formula; system; functional; remark; binding energy relative to interstitial H 5.0 Å into amorphous InGaZnO4, bound positive, Fermi level at the amorphous InGaZnO4 valence band edge [eV]; hydrogen binding energy with respect to interstitial H 5.0 Å into amorphous InGaZnO4 (positive = bound), Fermi level in the middle of the amorphous InGaZnO4 band gap [eV]; H dissociation energy to interstitial H 5.0 Å into a-InGaZnO4, E_F at the CBM of a-InGaZnO4 [eV]
near-interfacial V_O defect with one H atom added, a-SiO2 on a-InGaZnO4, model #2; distance from interface 1 into the amorphous InGaZnO4: 1.2 Å; HSE06 hybrid DFT; "one site in one model; the defect moves or rebonds away from this site; a lower state of another sort isn't counted; an unsure charge correction; a lower structure may be missing; the passivant doesn't stay bonded at the defect; its depth differs with its charge; not checked against measurements"; -0.04; -0.04; -0.04